DFT results

monoclinic Fe₃NiAs₄ [Pm] | DFT-r2SCAN | formation energy per atom -0.1 eV atom⁻¹
monoclinic ruthenium dioxide [C2/m] | DFT-r2SCAN | formation energy per atom -1.1 eV atom⁻¹ [experimental value: RuO2 (P42/mnm): formation enthalpy -72.8 kcal/mol (298 K)]
Mo3Co3C [Fd-3m] | DFT-r2SCAN | formation energy per atom 0.0 eV atom⁻¹
La4Mg3Fe2 [P2/m] | DFT-r2SCAN | formation energy per atom 0.0 eV atom⁻¹
hexagonal Mg₃Pt₂AuGa₃ [P6̄2m] | DFT-r2SCAN | formation energy per atom -0.6 eV atom⁻¹
Ba2SrGe2 [P4/mbm] | DFT-r2SCAN | formation energy per atom -0.6 eV atom⁻¹
tetragonal PrMn₂Ge₂ [I4/mmm] | DFT-r2SCAN | formation energy per atom -0.6 eV atom⁻¹
USF [P4/nmm] | DFT-r2SCAN | formation energy per atom -2.9 eV atom⁻¹
monoclinic PdGa₂I₄Br₂Cl₂ [C2/m] | r²SCAN+rVV10 | formation energy per atom -0.8 eV atom⁻¹
rhombohedral Ba₂Cu₃RhF₁₂ [R3̄m] | r²SCAN+U | formation energy per atom -2.5 eV atom⁻¹
rhombohedral Hf₃Co₄Zn [R3̄m] | DFT-r2SCAN | formation energy per atom -0.3 eV atom⁻¹
hexagonal Sc₃AgGa₅ [P6̄2m] | DFT-r2SCAN | formation energy per atom -0.6 eV atom⁻¹
rhombohedral Na₃Ga₃GeO₈ [R3̄m] | DFT-r2SCAN | formation energy per atom -2.0 eV atom⁻¹
cubic Sr₂MnHfO₆ [Fm3̄m] | r²SCAN+U | formation energy per atom -3.1 eV atom⁻¹
monoclinic Co₄Al₁₃ [C2/m] | DFT-r2SCAN | formation energy per atom -0.3 eV atom⁻¹
orthorhombic La₂Si [Pnma] | DFT-r2SCAN | formation energy per atom -0.6 eV atom⁻¹
orthorhombic Ba₂CuPaS₅ [Cmc2₁] | r²SCAN+rVV10 | formation energy per atom -1.9 eV atom⁻¹
monoclinic FrEuW₂O₈ [C2/c] | r²SCAN+U | formation energy per atom -2.5 eV atom⁻¹
Cs2KRuCl6 [Fm-3m] | r²SCAN+rVV10 | formation energy per atom -1.8 eV atom⁻¹
triclinic Ag₄Al₇ [P1] | DFT-r2SCAN | formation energy per atom 0.0 eV atom⁻¹
tetragonal La₂TaPt₄Ge₃ [P4̄m2] | DFT-r2SCAN | formation energy per atom -1.0 eV atom⁻¹
monoclinic CsKHgCl₄ [P2₁/m] | r²SCAN+rVV10 | formation energy per atom -1.7 eV atom⁻¹
triclinic RbI₄Br [P1̄] | r²SCAN+rVV10 | formation energy per atom -0.6 eV atom⁻¹
monoclinic Li₂CeTmSe₄ [P2/m] | DFT-r2SCAN | formation energy per atom -1.9 eV atom⁻¹
Cd4MnSe5 [I-4] | r²SCAN+rVV10 | formation energy per atom -0.8 eV atom⁻¹
monoclinic C₁₁H₂₂INO₂ [P2₁] | r²SCAN+rVV10 | formation energy per atom -0.3 eV atom⁻¹
cubic perovskite BaGeO3 [Pm-3m] | DFT-r2SCAN | formation energy per atom -2.3 eV atom⁻¹
rhombohedral Sr₂MgRhZn₆ [R3̄m] | DFT-r2SCAN | formation energy per atom -0.3 eV atom⁻¹
tetragonal Pd₇InBi₂Te₂ [I4/mmm] | DFT-r2SCAN | formation energy per atom -0.3 eV atom⁻¹
tetragonal ScZn₂Al₂ [I4/mmm] | DFT-r2SCAN | formation energy per atom -0.3 eV atom⁻¹
tetragonal EuGdV₂O₈ [I4̄m2] | DFT-r2SCAN | formation energy per atom -3.1 eV atom⁻¹
V3Ge [P4/mmm] | DFT-r2SCAN | formation energy per atom -0.3 eV atom⁻¹ [experimental value: V3Ge (cubic, Pm-3n): formation enthalpy -141.2 kJ/mol (298 K)]